Computed values

α-cristobalite germanium dioxide, (100)-oriented surface, 7.5 Å film; PBE; EA 5.1 eV
zinc blende gallium arsenide, (110)-oriented surface, 14.2 Å film; HSE06@PBE; ionization potential 5.2 eV [experiment: ionisation energy 5.5 eV (zinc blende, single crystal, (110) face, cleaved in UHV)]
galena (lead sulfide), antimony at the lead position, 1 in 16; r²SCAN; computed widest DOS gap near the Fermi level E$_{F}$ 0.688 eV; computed ε(lowest unoccupied) − ε(highest occupied) 0.000 eV [experiment: undoped PbS (Fm-3m): band gap 0.41 eV (bulk)]
SnGe$_{2}$SeTe$_{2}$ [P3m1, #156]; HSE06; computed widest DOS gap near the Fermi level E$_{F}$ 0.789 eV; computed ε(lowest unoccupied) − ε(highest occupied) 0.789 eV
W$_{5}$S$_{6}$Se$_{4}$ [Cm, #8], neutral sulfur monovacancy (site 5 of 6), 30-atom cell; PBE+D3(BJ); average outward movement of the atoms coordinating the defect site -0.036 Å; maximum change in position of a host atom 0.100 Å
Sc$_{3}$CoC$_{4}$ [Immm, #71], (100)-oriented surface, 3.4 Å film; r²SCAN; γ$_{surf}$ 2.0 J/m²
M'-yttrium tantalate, neutral tantalum monovacancy, 24-atom cell; optB86b-vdW; net spin magnetisation per cell 5.001 Bohr magnetons; highest spin moment of any atom 0.899 Bohr magnetons
VSe2 [P-3m1], sheet, 4 layers; PBE+D3(BJ); DOS near E$_{F}$ (about ±0.2 eV) 0.624 states/eV per atom; spin polarization near the Fermi level -3.13 %; highest spin moment of any atom 0.492 Bohr magnetons
B$_{4}$Sb$_{3}$P [P-43m, #215]; r²SCAN; mixing energy relative to BSb and BP in the F-43m structure 97.36 meV per atom
LiYGa$_{4}$ [P-6m2, #187], (11-20)-oriented surface, 8.7 Å film; PBE; work function 4.2 eV
molybdenum mononitride [P6$_{3}$/mmc, #194], oxygen at the nitrogen position, 1 in 16; MS2 (remark: doubtful: it includes the strain energy of another functional's geometry); substitution energy -0.6 eV
Ti$_{3}$Co$_{2}$NiSi$_{3}$ [Amm2, #38]; PBE (remark: without LO-TO splitting); highest-frequency Γ mode without LO–TO splitting 431 1/cm
Zn$_{4}$TeSe$_{3}$ [P-43m, #215], lithium at the zinc position, 1 in 16; PBE; a 5.847 Å; doped-site bond distance d$_{avg}$, averaged over the 4 nearest neighbours 2.557 Å; volumetric strain based on volume per atom -0.309 %
Ga$_{3}$Al$_{2}$BAsSb$_{5}$ [P1, #1], neutral hydrogen interstitial, 24-atom cell, from the pure elements; PBE (remark: doubtful: it includes the strain energy of another functional's geometry); defect formation enthalpy ΔH$_{f}$ 0.5 eV
Cu3Au-type Sc$_{3}$In, (111)-oriented surface, 10.3 Å film; LDA; DOS near E$_{F}$ (about ±0.2 eV) 1.801 states/eV per atom
ScAlN2 [R-3m], (11-20) surface, 9.1 Å film; rev-vdW-DF2 (remark: doubtful: it includes the strain energy of another functional's geometry); γ$_{surf}$ 2.9 J/m²
In$_{2}$GaN$_{3}$ [P3m1, #156], neutral indium monovacancy (site 3 of 4), 36-atom cell; PBE; net spin magnetisation per cell 2.993 Bohr magnetons; highest spin moment of any atom 0.486 Bohr magnetons
CoAg [P4/nmm, #129], (110)-oriented surface, 7.7 Å film; EAM (force field); γ$_{surf}$ 1.3 J/m²
In3GaAl2Sb6 [P-4m2], Ge substituting for In (site 1 of 2), 1 in 6; PBEsol (remark: doubtful); substitution energy 0.8 eV
wurtzite magnesium selenide [P6$_{3}$mc, #186]; r²SCAN; computed minimum direct band gap 3.349 eV [experiment: MgSe (zinc blende, F-43m): band gap 4.05 eV (300 K)]
TiP-type zirconium monoarsenide [P6$_{3}$/mmc, #194], (11-20)-oriented surface, 5.7 Å film; LDA; DOS near E$_{F}$ (about ±0.2 eV) 0.517 states/eV per atom
potassium sulfide [Fm-3m, #225], (111)-oriented surface, 8.6 Å film; HSEsol; ionization potential 3.9 eV
CaTiO$_{2}$Te [P3m1, #156], (11-20)-oriented surface, 3.7 Å film; PBE; computed bandgap 1.6 eV
RhCuAl$_{4}$ [I422, #97], neutral aluminum monovacancy, 24-atom cell; PBE; DOS near E$_{F}$ (about ±0.4 eV) 0.424 states/eV per atom